Within PBEsol, Pb2Sn2STe3 (P4/mmm) is found to have an energy of formation of -0.3 eV/atom.
the Ag-Cu-Ir compound Ag2Cu4Ir (Imm2) was studied in PBEsol, where its volume equals 13 Å³/atom.
Within r2SCAN, Ni3Pd (I4/mmm) is found to have a density of states within about 0.2 eV of the Fermi level of 1.271 states/eV per atom, a spin polarisation near the Fermi level of -81.91 %, a shear modulus (Hill average) of 86.84 GPa, a Young's modulus (Hill average) of 228.3 GPa, an elastic constant C11 of 284.6 GPa and an elastic constant C12 of 165.7 GPa.
magnesium cobalt nickel oxide (MgCoNi3O8) (R-3m) (+1.5% biaxial strain in the (11-20) plane) was studied in r2SCAN, where its volume equals 10 Å³/atom.